Simulation summary

At the r²SCAN+rVV10 level, a thin film exposing the (110) face of InP (~10 Å thick, outermost P replaced by Sb) shows an electron affinity of 3.98 eV.
At the PBEsol level, the ferroelectric LiNbO3 (11-20) surface (7.7 Å slab) shows an ionization energy of 7.19 eV.
According to revPBE, PdNiGeSi (Pmc21) has a density of states within about 0.4 eV of the Fermi level of 0.285 states/eV per atom.
At the r²SCAN+rVV10 level, AlGe10Si (P1) (dopants on mutually distant sites) (remark: doubtful: it includes the strain energy of another functional's geometry) shows an interaction energy of the pair (negative for attraction) of 0.129 eV.
According to PBEsol, the (110) surface of fluorite-type PtAl2 (Fm-3m) (12.5 Å film) has a surface energy of 1.51 J/m2.
According to PBEsol, chlorine substituting for nitrogen (site 1 of 7) in Hf7ZrCN7 (P1) (site fraction 1/14) (remark: doubtful) has a substitution energy of 3.91 eV.
At the rev-vdW-DF2 level, a free-standing 2D crystal of 1T-VS2 (2-layer-thick film) shows a work function of 5.74 eV.
According to PBEsol, CdAu3P6 (C2) has a formation energy of -0.07 eV/atom.
According to LDA, the AuCuIn8 (010) surface (C222) (6.0 Å slab) (remark: doubtful: it includes the strain energy of another functional's geometry) has a surface energy of 0.64 J/m2.
At the PBEsol level, ThGaSi (I-4m2) shows an elastic constant C33 of 157.3 GPa, an elastic constant C44 of 59.42 GPa, a Poisson's ratio (Hill average) of 0.297, a longitudinal speed of sound in a polycrystal of 4.500 km/s, a transverse speed of sound in a polycrystal of 2.418 km/s and an elastic Debye temperature of 292.3 K.
In experiments on TiC (Fm-3m), the mean surface energy is 1.19 J/m² (polycrystal). At the LDA level, the rock-salt TiC (001) surface (Fm-3m) (8.7 Å slab) (remark: doubtful: it includes the strain energy of another functional's geometry) shows a surface energy of 2.20 J/m2.
At the PBE level, Mg3Cd3S3Te2Se (P31m) shows a bulk modulus of 44 GPa.